| compound | system | theory | remark | result |
|---|---|---|---|---|
| amorphous SiO2 with 4.1 OH per nm² | etch step (*O)2Si(OH)2 + HF(g) + NH3(g) → (*O)2SiF(OH) + H2O(g) + NH3(g) (HF replacing OH, with NH3 as the proton's relay), at a site where one Si atom starts bonded to O at 1.60, O at 1.63, O at 1.64, O at 1.64 Å, 1.45 nm² cell | HSE06-D3(BJ)//r2SCAN+rVV10 | r2SCAN+rVV10 missed its lab check on barriers; one patch of a glass that a learned potential made; one site of one small amorphous model; the surface is metastable, as it has a lower form | energy barrier from the adsorbed state 0.86 eV; TS energy relative to separated reactants -0.89 eV; reverse barrier height referenced to the adsorbed products 0.13 eV; overall activation energy with desorption included, taken as the largest climb from any state to a later one 1.56 eV |
| I/Si(100)-(2×1) with I-Si-Si-I dimers | etch step (*Si)2(*SiI)SiI + HF(g) → (*Si)2(*SiI)SiF + HI(g) (HF replacing I), A_cell = 1.18 nm² | rev-vdW-DF2//r2SCAN+rVV10 | r2SCAN+rVV10 missed its lab check on barriers; includes the strain of a crowded layer | activation energy Ea with respect to the adsorbed reactant state 1.10 eV; barrier height relative to the separated reactants 0.90 eV; reverse activation barrier with respect to the adsorbed final state 1.41 eV |